Ca(OH)Cl (P63mc) by DFT (r2SCAN) -> nearest neighbours (O–H) 0.97 Å, nearest neighbours (Ca–O) 2.33 Å, nearest neighbours (H–Cl) 2.68 Å
Ba2LaAsO6 (Fm-3m) by DFT (r2SCAN) -> nearest neighbours (As–O) 1.86 Å, nearest neighbours (La–O) 2.35 Å, nearest neighbours (Ba–O) 2.98 Å
Bi3AsS6 (P21/m) by r2SCAN+rVV10 -> nearest neighbours (As–S) 2.25 Å, nearest neighbours (Bi–S) 2.61 Å
AgHg2BS4 (Pmn21) by DFT (r2SCAN) -> nearest neighbours (B–S) 1.94 Å, nearest neighbours (Hg–S) 2.52 Å, nearest neighbours (Ag–S) 2.57 Å
Cd3O2S (Cc) by DFT (r2SCAN) -> nearest neighbours (Cd–O) 2.19 Å, nearest neighbours (Cd–S) 2.51 Å
LiMg4Ru2H13 (P63/mmc) by DFT (r2SCAN) -> nearest neighbours (Ru–H) 1.67 Å, nearest neighbours (Mg–H) 1.84 Å, nearest neighbours (Li–H) 2.13 Å
La3SbO7 (Cmcm) by DFT (r2SCAN) -> nearest neighbours (Sb–O) 1.99 Å, nearest neighbours (La–O) 2.35 Å
Cd3PCl3 (P-3m1) by r2SCAN+rVV10 -> nearest neighbours (Cd–P) 2.44 Å, nearest neighbours (Cd–Cl) 2.61 Å
melilite-type Ba2FeGe2O7 by r2SCAN+U -> nearest neighbours (Ge–O) 1.73 Å, nearest neighbours (Fe–O) 2.00 Å, nearest neighbours (Ba–O) 2.70 Å
BaCa2Ti2O7 (I4/mmm) by DFT (r2SCAN) -> nearest neighbours (Ti–O) 1.89 Å, nearest neighbours (Ca–O) 2.24 Å, nearest neighbours (Ba–O) 2.77 Å
Li2Si3O7 (Pbcm) by DFT (r2SCAN) -> nearest neighbours (Si–O) 1.58 Å, nearest neighbours (Li–O) 1.91 Å
Tl2ZrS3 (P21/m) by r2SCAN+rVV10 -> nearest neighbours (Zr–S) 2.47 Å, nearest neighbours (Tl–S) 2.97 Å